compound	space group	case	theory	result	observed
Cr2CuTe4	Fd-3m	-	DFT (r2SCAN)	maximum atomic magnetic moment μ_max 3.10 μ_B; net magnetization 0.36 T; Fermi-level spin polarization magnitude 37 %; E(lowest non-FM order) − E(FM) 30 meV per magnetic atom	ordered moment 1.982 μB (spinel, for Cr, 298 K, B site), saturation moment per atom 0.704 μB (spinel, 4 K)
Fe6Ge5	C2/m	-	DFT (r2SCAN)	net magnetic moment μ 1.15 μB/atom	-
C15 W2Hf	-	-	Ziman's formula (on r2SCAN's electron-phonon coupling, with PBEsol's spin-orbit correction)	r2SCAN phonon-limited temperature coefficient of resistivity α at room temperature with any correction for spin-orbit coupling 0.363 % per K	-
CaBi4S7	Cm	(001) surface	r2SCAN+rVV10	surface energy 0.29 J/m²	-